Q: What does r²SCAN+rVV10 give for a surface O atom (bonded to 2 Ti, and to Si of the adsorbate; 0.1 Å above the adsorbate-free surface's top heavy atom) beside the adsorbed product of the step SiMe3(NMe2) → SiMe3* + NMe2* on clean rutile TiO$_2$(110) (adsorbed at a surface density of 0.87 × 10¹⁴ per cm²) (remark: the product may have lower forms)?
A: The bond length O-Ti is 2.04 Å and the bond length O-Si (to the adsorbate) is 1.69 Å.

Q: What does r²SCAN+rVV10 give for a surface O atom (bonded to 3 Ti; level with the surface's top heavy atom; one of 12 alike) of TiN(111), with a full layer of O in the places of the next N (remark: an idealized termination)?
A: The bond length O-Ti is 1.96 Å.